Simulation summary

The reaction Ge-Se + H2O → Ge-OH + H-Se of one molecule with one Ge-Se bond in amorphous GeSe (at one 2.43 Å bond picked for a low transition state, with the attacked Ge bonded to 2 Se and 2 Ge, and the leaving Se to 2 Ge at an angle of 94° to the bond) was studied in r2SCAN+rVV10 (remark: this method missed its lab check on reaction energies; a learned potential made the glass), where its G(products) − G(reactants) at 25 °C with each gas at 1 bar equals 0.65 eV, its G(products) − G(reactants) at 400 °C with each gas at 1 bar equals 1.23 eV and its G(products) − G(reactants) at 900 °C with each gas at 1 bar equals 1.94 eV.

The reaction La-O + HBr → La-Br + H-O of one molecule with one La-O bond in amorphous La2O3 network (at one 2.41 Å bond picked as typical, with the attacked La bonded to 6 O, and the leaving O to 4 La at angles of 95°, 98° and 110° to the bond) was studied in r2SCAN+rVV10 (remark: this method missed its lab check on reaction energies; a learned potential made the glass; other bonds change too; the search is unsure in glasses with a metal; the molecule falls apart with no barrier; the attacked bond doesn't fully break), where its G(products) − G(reactants) at 25 °C with each gas at 1 bar equals -0.56 eV, its G(products) − G(reactants) at 400 °C with each gas at 1 bar equals 0.06 eV and its G(products) − G(reactants) at 900 °C with each gas at 1 bar equals 0.85 eV.